First-principles data

Within CCSD(T)//ωB97X-D3(BJ), the splitting of a free WSCl molecule into neutral WCl and S fragments (remark: not checked against measurements) is found to have a bond dissociation energy (BDE) at 0 K of 5.58 eV.
Within B2GP-PLYP-D3(BJ)//ωB97X-D3(BJ), the gas-phase dissociation Zr(OMe)4(NH3) → Zr(OMe)4 + NH3 (remark: not checked against measurements) is found to have a bond dissociation energy (BDE) at 0 K of 0.54 eV.
the gas-phase dissociation Y(iPr-fmd) → Y + iPr-fmd (iPr-fmd: N,N'-diisopropylformamidinato) was studied in ωB97M-V//ωB97X-D3(BJ) (remark: not checked against measurements; an atom's spin-orbit lowering may be too small), where its bond dissociation energy (BDE) at 0 K equals 4.58 eV.
Within B2GP-PLYP-D3(BJ)//ωB97X-D3(BJ), the gas-phase dissociation PO(OMe) → PO + OCH3 (remark: not checked against measurements) is found to have a bond dissociation energy (BDE) at 0 K of 4.27 eV.